InGa3As2P2 (space group Pm), 4 + 4 superlattice / PBEsol / mean distance from As to its 4 nearest neighbours: 2.483 Å / mean distance from P to its 4 nearest neighbours: 2.419 Å